Computed values

r2SCAN run on Cr2GeSe6V [R3] finished: formation energy per atom = -0.65 eV atom⁻¹
r2SCAN run on Ag2InMg3 [P4/mmm] finished: formation energy per atom = -0.18 eV atom⁻¹
r2SCAN run on Ag2ScZn [Fm-3m] finished: formation energy per atom = -0.22 eV atom⁻¹
r2SCAN+rVV10 run on Rb4BiPu3Se8 [R-3m] finished: formation energy per atom = -1.60 eV atom⁻¹